Computed values

- Ba2CuNiN2 in P2_1/m, No. 11, spin-paired calculation: r2SCAN meta-GGA density 5.72 g/cm³, cohesive energy 4.22 eV/atom, states at Fermi level 0.307 per eV per atom
- KZn4P3 in R-3m, No. 166: r2SCAN meta-GGA density 4.10 g/cm³, energy above competing phases -8 meV/atom, cohesive energy 2.52 eV/atom
- ZrPd9H in Amm2, No. 38, spin-paired calculation: r2SCAN meta-GGA density 11.13 g/cm³, cohesive energy 4.43 eV/atom, states at Fermi level 0.682 per eV per atom
- Li2SiO3 in Cmc2_1, No. 36: r2SCAN meta-GGA density 2.55 g/cm³, energy above competing phases -42 meV/atom, cohesive energy 5.46 eV/atom [observed: density = 2.52 g/cm³]
- Ni2IrZn2 in C2/m: r2SCAN meta-GGA density 11.86 g/cm³, energy above competing phases 57 meV/atom, cohesive energy 4.00 eV/atom, states at Fermi level 0.60 per eV per atom
- InCrO4Cl in P4/n, No. 85: r2SCAN+rVV10 density 3.84 g/cm³, energy above competing phases 19 meV/atom, cohesive energy 4.45 eV/atom
- LaRh4In4 in P4/nmm, No. 129: r2SCAN meta-GGA density 9.54 g/cm³, energy above competing phases 26 meV/atom, cohesive energy 4.52 eV/atom, states at Fermi level 0.37 per eV per atom
- K2Rh5B4 in Fmmm: r2SCAN meta-GGA density 6.67 g/cm³, energy above competing phases 80 meV/atom, cohesive energy 5.12 eV/atom, states at Fermi level 0.36 per eV per atom
- In2O3 in P-3m1, No. 164: r2SCAN+rVV10 density 7.56 g/cm³, cohesive energy 4.52 eV/atom [observed: In2O3 (cubic, Ia-3): cohesive energy = 2152 kJ/mol (atomization energy at 0 K); In2O3 (phase not stated): density = 7.179 g/cm³ (cubic)]
- Ra2Pd3Tl in Cm: r2SCAN meta-GGA density 9.38 g/cm³, energy above competing phases 45 meV/atom, cohesive energy 3.33 eV/atom, states at Fermi level 0.37 per eV per atom
- AgAl5Se8 in F-43m, No. 216: r2SCAN+rVV10 density 4.79 g/cm³, energy above competing phases 41 meV/atom, cohesive energy 3.98 eV/atom
- Li4BrCl3 in Pm-3m, No. 221: r2SCAN meta-GGA density 2.50 g/cm³, energy above competing phases 14 meV/atom
- Cs3TlV2O6F2 in P-3m1, No. 164: r2SCAN meta-GGA density 4.66 g/cm³, energy above competing phases 8 meV/atom, cohesive energy 4.79 eV/atom
- Ca3La8N9H2 in C2/m: r2SCAN+rVV10 density 5.74 g/cm³, energy above competing phases 6 meV/atom, cohesive energy 5.39 eV/atom, states at Fermi level 0.10 per eV per atom
- Li3La2P3 in R-3m, No. 166: r2SCAN meta-GGA density 3.98 g/cm³, energy above competing phases 0 meV/atom, cohesive energy 4.17 eV/atom
- RhCuGa2 in Cmme, No. 67: r2SCAN meta-GGA density 9.46 g/cm³, energy above competing phases -17 meV/atom, cohesive energy 4.23 eV/atom, states at Fermi level 0.11 per eV per atom
- TaS3 in P2_1/m, No. 11: rev-vdW-DF2 density 6.37 g/cm³, energy above competing phases 34 meV/atom, states at Fermi level 0.23 per eV per atom [observed: TaS3 (monoclinic, P21/m): density = 6.2 g/cm³ (X-ray diffraction)]
- Cs6LaSc(AsO4)4 in P-3m1, No. 164: r2SCAN meta-GGA density 4.77 g/cm³, energy above competing phases 10 meV/atom, cohesive energy 4.63 eV/atom
- NiThN2 in P4/mmm: r2SCAN meta-GGA density 10.46 g/cm³, energy above competing phases 17 meV/atom, cohesive energy 6.11 eV/atom, states at Fermi level 0.31 per eV per atom
- BaSr2TiO5 in P4/mmm, No. 123: DFT (PBEsol) density 5.39 g/cm³
- LaAl3C3 in Pm-3n, No. 223: r2SCAN meta-GGA density 4.58 g/cm³, energy above competing phases 135 meV/atom, cohesive energy 5.53 eV/atom
- ScGaO3 in P6_3/mmc, No. 194: r2SCAN meta-GGA density 4.92 g/cm³, energy above competing phases 14 meV/atom, cohesive energy 6.04 eV/atom
- TlCaCl3 in Pnma, No. 62: r2SCAN+rVV10 density 4.10 g/cm³, energy above competing phases 8 meV/atom, cohesive energy 3.88 eV/atom [observed: TlCaCl3 (phase not stated): density = 3.77 g/cm³]
- Hf2N2ICl in P-3m1, No. 164: r2SCAN+D4 density 7.97 g/cm³